{"compound": "Cs3Mn2ZnF9", "space_group": "P63/mmc", "method": "r²SCAN", "magnetic moment per atom [μB per atom]": 0.00}
{"compound": "CoNi4Al5", "space_group": "P4/mmm", "system": "+0.5% [100] uniaxial strain", "method": "PBE", "D(E) averaged from about 0.2 eV below to about 0.2 eV above EF [states/eV per atom]": 0.481}
{"compound": "Pb2SSe", "system": "ultrathin sheet", "method": "PBE", "remark": "doubtful", "electron affinity χ [eV]": 2.90}
{"compound": "GeSi3O8", "space_group": "P312", "system": "P312-ordered, unlike-pair fraction 38%", "method": "PBEsol", "calculated VBM–CBM gap [eV]": 4.40}
{"compound": "Zr2Sn2S7Se", "space_group": "P3m1", "system": "at a pressure of 2 GPa", "method": "PET-OMat-S+D3(BJ) (machine-learned potential)", "volume [Å³ per atom]": 21.6}
{"compound": "SrNi4As6", "space_group": "C2/c", "method": "PBE", "volume [Å³ per atom]": 17.5}
{"compound": "GeVCSn", "space_group": "P3m1", "method": "LDA", "formation energy from the elements [eV atom⁻¹]": 0.42}
{"compound": "MgB2Br8", "space_group": "P-3m1", "method": "LDA", "conduction-band effective mass [m0]": 0.59}